DFT (r2SCAN) run on V-doped Σ11 (332)[1-10] symmetric tilt grain boundary in bcc Mo, solute swapped for a Mo atom 1.9 Å from the plane of the boundary, one per 0.93 nm² of boundary area (remark: this method missed its lab check) finished: segregation energy from a substitutional site in bulk Mo (negative if bound) = 0.09 eV